MoAg [Cmmm] by PET-MAD-S 1.6 (machine-learned potential) => volume per atom 16.5 Å^3/atom
ordered CdS0.25Se0.5Te0.25 [#8], -1% uniaxial strain along [010] by Stillinger-Weber (force field) => strain energy Es 0.627 meV atom⁻¹, uniaxial stress (tension positive) -0.705 GPa